{"compound": "pristine Rh(111)", "system": "Si atom (in C2H6Si; bonded to 2 C, and to 3 Rh of the surface) of the adsorbed product of the step SiMe3* → SiMe2* + Me* (earlier: SiMe3(NMe2) dissociates at its bond to NMe2), adsorbate coverage of 1.01 per nm²", "method": "RPBE ΔSCF on r²SCAN+rVV10 geometries", "remark": "its lab check passed, but had no case like this; the product may have lower forms", "core-level Si 2p3/2 binding energy (from the Fermi level, calibrated to one measured line) [eV]": 99.17}
{"compound": "2H-WSe2 (P63/mmc) with Te on 6.25% of the Se sites (2.0×10²¹ cm⁻³)", "system": "bulk layered crystal, periodic array of neutral dopants, at the undoped r2SCAN+rVV10 lattice, no spin-orbit coupling", "method": "LAK on r²SCAN+rVV10 geometries", "remark": "not checked against measurements", "number of free carriers per dopant in the host's bands": 0.00}
{"compound": "bare Cu(110)", "system": "ordered monolayer of the carboxylic acid C9H18O2 (R-COOH → RCOO* + ½ H2, R = octyl), 4.46 molecules per nm², 2 per cell", "method": "optB88-vdW on rev-vdW-DF2 geometries", "remark": "not checked against measurements; a thicker slab binds a little more weakly", "reaction energy per molecule (from the uncoated surface and the gas, negative if favourable) [eV]": -2.10}
{"compound": "fluorinated anatase TiO2(101), with 10.3 F per nm²", "system": "top Ti atom (originally bonded to 4 O and 2 F) carrying 2 NH3, 1.16 nm² cell", "method": "r²SCAN+rVV10", "remark": "a state may be metastable", "Bader charge of the Ti atom [e]": 2.39, "total Bader charge of the ligands [e]": 0.34, "outward displacement of the Ti atom [Å]": 0.72, "length of the Ti atom's shortest bond to the surface [Å]": 2.01, "number of the Ti atom's remaining bonds to the surface": 4}
{"compound": "bare Si0.5Ge0.5(100), with buckled dimers (p(2×2))", "system": "etch step (*Ge)2(*SiCl)GeCl → the surface without it + GeCl2(g) (GeCl2 leaving, with its neighbour's Cl; once the site has reacted with 1 Cl2), 1.22 nm² cell", "method": "r²SCAN+rVV10", "remark": "for the first to leave a perfect terrace; one random arrangement of the alloy", "zero-point correction to the reaction energy (to the separated products) [eV]": -0.10}
{"compound": "sinoite (disilicon dinitride oxide)", "system": "N on the O site neighboring a F dopant on an O site, charge +1, spin 1/2, about Cs symmetry, nucleus: Si with 3 N at 1.68 Å and 1 F at 1.78 Å, 3.17 Å from the atom with the most spin, mean of 2 alike", "method": "DD-PBE0 on HSE06 geometries", "net spin on the atom (in its Voronoi cell) [electrons]": 0.000}
{"compound": "monoclinic HfO2", "space_group": "P21/c", "system": "S on O's site next to a vacancy of O, charge +1, spin 1/2, on the O site with 3 Hf at a mean 2.08 Å and the O site with 3 Hf at a mean 2.08 Å, about C1 symmetry, nucleus: Hf with 7 O at 2.04 to 2.24 Å, 3.89 Å from the atom with the most spin", "method": "PBEsol on HSE06 geometries", "net spin on the atom (in its Voronoi cell) [electrons]": 0.008}
{"compound": "orthorhombic Hf0.5Zr0.5O2(100) on amorphous Al2O3", "system": "Al atom (bonded to 5 O at 1.80 to 1.90 Å; 2.3 Å from the defect's centre; 0.8 Å into the amorphous Al2O3 from the interface) at an O vacancy (charge 0; at the interface) in a stack", "method": "PBEsol ΔSCF on HSE06 geometries", "remark": "atoms' shifts narrowly missed their lab check; one small model of the interface; the alloy is an ordered stand-in; the frozen core made Al's shifts 12% off in test molecules", "core-level Al 2p binding-energy shift (relative to the mean line inside the amorphous Al2O3 without the defect) [eV]": -0.66, "initial-state part of the Al 2p shift (relative to the mean line inside the amorphous Al2O3 without the defect) [eV]": -0.24, "final-state (screening) part of the Al 2p shift (relative to the mean line inside the amorphous Al2O3 without the defect) [eV]": -0.42}
{"compound": "the reaction ZrCp2Cl2* + H* → ZrCp2Cl* + HCl* on Al-terminated D023-ZrAl3(110)", "method": "rev-vdW-DF2", "remark": "this method missed its lab check; the path's real top is probably higher; only an estimate, as no saddle converged", "activation barrier from the separately adsorbed reactants [eV]": 1.63}
{"compound": "cubic Y2O3", "space_group": "Ia-3", "system": "Al on Y's site next to F on O's site, charge -1, on the Y site with 6 O at 2.25 to 2.33 Å", "method": "r²SCAN", "remark": "such values missed their lab check, which had only other elements", "initial-state Y 3d binding-energy shift from the perfect crystal (mean over 2 atoms 3.3 Å from the defect's centre) [eV]": -0.16, "initial-state Y 3d binding-energy shift from the perfect crystal (one atom 3.6 Å from the defect's centre) [eV]": 0.04, "initial-state Y 3d binding-energy shift from the perfect crystal (one atom 3.7 Å from the defect's centre) [eV]": -0.37, "initial-state Y 3d binding-energy shift from the perfect crystal (one atom 4.1 Å from the defect's centre) [eV]": -0.37, "initial-state Y 3d binding-energy shift from the perfect crystal (one atom 4.3 Å from the defect's centre) [eV]": -0.43, "initial-state Y 3d binding-energy shift from the perfect crystal (one atom 4.4 Å from the defect's centre) [eV]": -0.26}
{"compound": "hydroxylated hexagonal La2O3(0001), with 10.0 OH per nm²", "system": "reaction OH* + H2O2 → OOH* + H2O (surface group's replacement), 1.20 nm² cell", "method": "RPBE//r²SCAN+rVV10", "remark": "not checked against measurements", "adsorption energy before reaction (negative if bound) [eV]": -0.53, "reaction energy (from the separated reactants to the separated products, at the best site found) [eV]": -0.38}
{"compound": "Ga2O3 with an amorphous structure", "system": "O atom (bonded to 3 Ga at 1.83 to 2.16 Å), quenched, defect-free, sample ID 6", "method": "HSE06 on r²SCAN geometries", "remark": "such values missed their lab check; a learned potential made the glass", "quadrupole coupling C_Q of ¹⁷O [MHz]": 4.61}